First-principles data

r2SCAN run on BaHgO2 (space group R-3m) finished: maximum phonon frequency ω_max at the Gamma point (no NAC) = 643 cm-1, dominant Raman peak position (120–400 cm⁻¹ window) = 197 cm-1, absolute Raman efficiency of the dominant line in the 120–400 cm⁻¹ window = 581.6 10⁻⁹ per cm and steradian, differential Raman cross-section per unit volume summed over all non-LO lines between 120 and 400 cm⁻¹ = 581.6 10⁻⁹ per cm and steradian, integrated intensity of the strongest Raman peak between 120 and 400 cm⁻¹ relative to the total above 50 cm⁻¹ (LO modes excluded) = 61 %
PBE0 run on HF (space group Cmc21) finished: magnetic moment = 0.00 Bohr magnetons per atom
LDA run on GdAsP4 (space group P21/m) finished: TDDFT absorption depth at 30.4 nm = 50.4 nm, TDDFT absorption depth at 58.4 nm = 27.9 nm, reflectivity at 30.4 nm (TDDFT) = 0.42 %, reflectivity at 58.4 nm (TDDFT) = 5.2 %, ratio of the absorption depth at 30.4 nm to that at 58.4 nm = 1.8
r2SCAN+rVV10 run on yellow InI3 finished: volume = 42.9 Å^3/atom